| formula | symmetry | system | theory | remark | surface energy [J/m²] |
|---|---|---|---|---|---|
| Sc3Pt2Ag3 | P-62m | (10-10) surface, 18.8 Å film | DFT (r2SCAN) | - | 1.78 |
| cubic Zn2AgLa(110) slab | Fm-3m | film thickness 12.1 Å | HISS | doubtful: it includes the strain energy of another functional's geometry | 0.91 |
| Zr4GaPN2 | P-6m2 | (11-20) surface, 6.6 Å film | PET-OMat-S (machine-learned potential) | - | 1.60 |
| monoclinic Sc2Te3(010) slab | P21/m | film thickness 8.1 Å | MS1 | doubtful: it includes the strain energy of another functional's geometry | 0.53 |
| orthorhombic MnBiO3(100) slab | Pnma | film thickness 8.4 Å | CHGNet 0.3.0 (machine-learned potential) | - | 0.31 |
| trigonal Cu3NiCo2(11-20) slab | P3m1 | film thickness 7.4 Å | EAM (force field) | - | 1.92 |
| hexagonal ZrPo(10-10) slab | P63/mmc | film thickness 9.8 Å | r2SCAN+SOC | doubtful: it includes the strain energy of another functional's geometry | 0.54 |
| orthorhombic WSi2C3(100) slab | Imm2 | film thickness 6.1 Å | DFT (r2SCAN) | - | 2.02 |
| trigonal SnTi2O6(10-10) slab | P-31m | film thickness 13.0 Å | DFT (r2SCAN) | - | 1.86 |
| tetragonal Ni3Sc2Y(110) slab | P4/mmm | film thickness 6.8 Å | DFT (r2SCAN) | - | 1.33 |
| YSc4Pd5 | P4/mmm | (101) surface, 9.8 Å film | DFT-PBEsol | - | 1.69 |
| tetragonal Sc2Sb(101) slab | P4/nmm | film thickness 7.3 Å | HISS+SOC | doubtful: it includes the strain energy of another functional's geometry | 1.47 |